Calculated properties

Task: estimate the r²SCAN result for an O atom (neighbours Ga at 1.79 Å (which has 4 O), Zn at 1.93 Å (4 O), Zn at 1.99 Å (4 O); 2.6 Å from the defect) at interstitial H (charge -1; as H on metal; nearest metals Ga at 1.6 Å, Ga at 2.0 Å, In at 2.6 Å, Zn at 3.5 Å and Zn at 3.5 Å) in a-InGaZnO4 (cooling rate 270 K/ps) (remark: not checked against measurements; a learned potential made the glass; usually not the lowest form at this charge; without the cell's charged background, about 0.2 eV higher per unit of positive charge; with the core hole its sign may differ).
Answer: initial-state O 1s core-level binding energy shift relative to the O average in the defect-free film -0.69 eV and initial-state oxygen 1s core-electron binding energy minus that of the same atom without the defect -1.12 eV